Calculated properties

Calculations on Rb3WO3F3 (R3) (+1.5% [1-100]/[11-20] shear strain) with r2SCAN meta-GGA yield an average nearest-neighbor distance ⟨d_NN⟩ of 2.176 Å, a minimum distance from F to its nearest neighbors of 2.086 Å and a longest center-to-vertex distance in the F coordination polyhedron of 2.092 Å.